Computed values

* Ag transport along the Σ11 (113)/[1-10] symmetric tilt grain boundary in face-centred cubic Rh: r²SCAN (remark: this method missed its lab check) solute segregation energy from the preferred site in bulk rhodium (negative for binding) -0.36 eV